Simulation summary

crystal & space group & case & theory & remark & formation energy [eV] \\
\hline
Pd₃NaSi₂ & Imm2 & neutral Si-site vacancy (V_Si) (site 1 of 2), 36-atom cell, chemical potentials of the pure elements & r2SCAN meta-GGA & - & 1.95 \\
NiYGe & Pnma & neutral Ge-site vacancy (V_Ge), 24-atom cell, chemical potentials of the pure elements & DFT (PBEsol) & - & 3.04 \\
Si8C7Ge & F-43m & neutral Si-on-C antisite (site 1 of 2), 64-atom cell, from the pure elements & r2SCAN+rVV10 & - & 2.49 \\
Cu₅RuTi₆ & P4mm & neutral antisite Ti on the Ru sublattice (Ti_Ru), 48-atom cell, chemical potentials of the pure elements & vdW-DF2 & doubtful: it includes the strain energy of another functional's geometry & 1.10 \\